r²SCAN predicts that In4SnO8 (C2/m) (-0.8% uniaxial strain along [001]) (remark: doubtful: two programs disagree under PBEsol) has a lattice constant a of 13.30 Å and a mean transverse strain of 0.539 %. r²SCAN predicts that orthorhombic Ag2SOH2 (No. 31) has a calculated band gap of 1.13 eV. PBEsol gives trigonal CaZn2As2 (No. 164) ((0001) biaxial strain, ε = -2%) a hole mass (harmonic mean over directions) of 0.150 m_e, an energy relative to the unstrained cell of 8.691 meV/atom and a mean in-plane stress, positive in tension of -3.410 GPa. HISS gives rhombohedral K2BaMoWO8 (No. 160) a calculated band gap of 7.21 eV. HSE06 gives epsilon-titanium monoxide a density of states within about 0.2 eV of the Fermi level of 0.055 states/eV per atom. PBEsol gives tetragonal CaGeP2 (No. 122) a volume of 22.3 Å³/atom. PBEsol predicts that cubic ZnNiP (No. 216) has an energy of formation of -0.21 eV/atom. SCAN gives rhombohedral BaCaPtAl (No. 160) (remark: doubtful: it includes the strain energy of another functional's geometry) an energy of formation of -0.77 eV/atom.